- Mg<sub>3</sub>CdZn<sub>4</sub>O<sub>8</sub> (Pm): HSE06@PBE computed band-gap energy 2.88 eV
- NbW2S6, sheet, +1% biaxial strain in its plane: DFT-PBEsol computed band-gap energy 0.00 eV